Simulation summary

Task: estimate the PW91 result for Ga7NSb6 in R3m, no. 160.
Answer: computed band gap 0.00 eV